Simulation summary

Task: estimate the r2SCAN+U result for KCr2ThO8 [C2].
Answer: minimum Cr–O interatomic distance 1.59 angstrom, minimum Th–O interatomic distance 2.27 angstrom and minimum K–O interatomic distance 2.89 angstrom

Task: estimate the r2SCAN+rVV10 result for Ca7SeBr12 [R-3].
Answer: minimum Ca–Br interatomic distance 2.86 angstrom and minimum Ca–Se interatomic distance 2.98 angstrom

Task: estimate the r2SCAN result for Al$_2$Cu$_2$IrPdTi$_2$ [P$\bar{4}$m2].
Answer: minimum Ti–Cu interatomic distance 2.61 angstrom, minimum Ti–Ir interatomic distance 2.61 angstrom, minimum Cu–Al interatomic distance 2.63 angstrom, minimum Ir–Al interatomic distance 2.63 angstrom and minimum Pd–Al interatomic distance 2.63 angstrom

Task: estimate the r2SCAN result for Au$_6$SrZn$_6$ [Immm].
Answer: d$_{NN}$(Zn–Zn) 2.61 angstrom, minimum Au–Zn interatomic distance 2.67 angstrom and minimum Sr–Au interatomic distance 3.07 angstrom

Q: What does r2SCAN give for Ca6AgGa [I4/mmm]?
A: The minimum Ca–Ag interatomic distance is 3.18 angstrom, the minimum Ca–Ga interatomic distance is 3.18 angstrom and the d$_{NN}$(Ca–Ca) is 3.49 angstrom.

Q: What does r2SCAN give for Ga$_3$Rh$_2$Sr$_2$ [C2/m]?
A: The minimum Rh–Ga interatomic distance is 2.51 angstrom and the minimum Sr–Rh interatomic distance is 3.03 angstrom.

Q: What does r2SCAN give for D023 TiAl3 [I4/mmm]?
A: The d$_{NN}$(Al–Al) is 2.74 angstrom and the minimum Ti–Al interatomic distance is 2.74 angstrom.

Task: estimate the r2SCAN result for W3Mo3B4 [Amm2].
Answer: d$_{NN}$(B–B) 1.95 angstrom, minimum Mo–B interatomic distance 2.36 angstrom and minimum W–B interatomic distance 2.36 angstrom

Task: estimate the r2SCAN result for GaIrSc$_2$ [P4/mmm].
Answer: minimum Sc–Ga interatomic distance 2.83 angstrom and minimum Sc–Ir interatomic distance 2.83 angstrom

Task: estimate the r2SCAN result for LaGaO3 [P4/mbm].
Answer: minimum Ga–O interatomic distance 1.96 angstrom and minimum La–O interatomic distance 2.53 angstrom

Q: What does r2SCAN+U+rVV10 give for ordered VI$_{0.5}$Br$_{1.5}$ [C2/m]?
A: The minimum V–Br interatomic distance is 2.63 angstrom and the minimum V–I interatomic distance is 2.82 angstrom.

Q: What does r2SCAN give for F$_6$GdK$_3$ [P2$_1$/c]?
A: The minimum Gd–F interatomic distance is 2.21 angstrom and the minimum K–F interatomic distance is 2.56 angstrom.

Task: estimate the r2SCAN result for Mg$_3$Mo$_2$O$_{11}$Se [P$\bar{1}$].
Answer: minimum Se–O interatomic distance 1.65 angstrom, minimum Mo–O interatomic distance 1.72 angstrom and minimum Mg–O interatomic distance 2.01 angstrom

Task: estimate the r2SCAN+U result for Li3Co4O8 [R-3m].
Answer: minimum Co–O interatomic distance 1.87 angstrom and minimum Li–O interatomic distance 2.09 angstrom

Task: estimate the r2SCAN+rVV10 result for BaBiFZn [P4/nmm].
Answer: minimum Ba–F interatomic distance 2.66 angstrom and minimum Zn–Bi interatomic distance 2.81 angstrom

Q: What does r2SCAN give for TaW$_5$ [Cmmm]?
A: The d$_{NN}$(W–W) is 2.74 angstrom and the minimum Ta–W interatomic distance is 2.77 angstrom.